DFT results

| crystal | symmetry | system | functional | remark | result |
|---|---|---|---|---|---|
| zeta′-Au₅Sn | - | +0.75% strain applied along the [0001] axis | hybrid DFT (HSE06) | - | near-Fermi-level density of states (DOS, window half-width ≈ 0.2 eV) 0.208 states/eV per atom; ΔE vs. the undeformed cell 0.321 meV atom⁻¹; uniaxial stress (+ tensile, − compressive) 0.820 GPa |
| 2H-VSe2 | P63/mmc | - | r2SCAN+rVV10 | - | calculated bandgap energy 0.19 eV |
| CsAgZnTe₂ | No. 119 | - | DFT (PBEsol) | - | E_f -0.54 eV per atom |
| LiZnPSe4 | I-4 | - | DFT (PBEsol) | - | incompressibility 26 GPa |
| Ca3SnF2 | Cmcm | - | DFT (r2SCAN) | - | maximum distance from F to its first-shell neighbors 2.300 Å |
| AgYAl₄ | No. 71 | using the MgYAl₄ cell parameters | HSEsol+SOC | - | near-Fermi-level density of states (DOS, window half-width ≈ 0.2 eV) 0.365 states/eV per atom |
| BaZn | No. 221 | - | DFT (PBEsol) | - | E_f -0.13 eV per atom |
| η-Ti3N2 | R-3m | at 20 GPa | DFT (PBEsol) | without LO-TO splitting | top zone-centre optical mode 631 cm^-1 |
| CsBiTe₂ | No. 166 | - | DFT (PBEsol) | doubtful | relative permittivity εr (electronic contribution, averaged over directions) 11.51; long-wavelength refractive index n∞ averaged over polarisation directions 3.393 |
| SrTe2 | C2/c | - | DFT (r2SCAN) | - | volume 37.2 Å³ per atom |
| Mg₄Ag₃PtSb₄ | No. 215 | - | LAK | - | E_f -0.29 eV per atom |
| ThNBr | P4/nmm | -1.5% biaxial strain in the (001) plane, other dimensions held | PET-OMat-S (machine-learned potential) | doubtful: it relaxed to a cell whose proportions differ from the given one's by over 8% | minimum optical phonon frequency ω_min at the Γ point (imaginary modes negative) 65.96 cm^-1 |
| ZrCdGa₂ | No. 123 | - | DFT (r2SCAN) | without LO-TO splitting | top zone-centre optical mode 213 cm^-1 |
| MgZrIn₆ | No. 123 | - | DFT (PBEsol) | - | minimum optical phonon frequency ω_min at the Γ point (imaginary modes negative) 61.84 cm^-1; phonon-limited basal-plane resistivity at 300 K 24.07 micro-ohm cm; phonon-limited electrical resistivity ρc at 300 K 21.55 micro-ohm cm; electron-phonon coupling strength λ 0.496; electronic MFP λe (T = 300 K) 6.990 nm |
| Cd₂MgS₂Se | No. 44 | - | mBJ | - | calculated bandgap energy 2.99 eV |
| Bi₂TeO₆ | No. 68 | - | DFT (PBEsol) | - | minimum optical phonon frequency ω_min at the Γ point (imaginary modes negative) -73.72 cm^-1; relative permittivity εr (electronic contribution, averaged over directions) 6.265; long-wavelength refractive index n∞ averaged over polarisation directions 2.503 |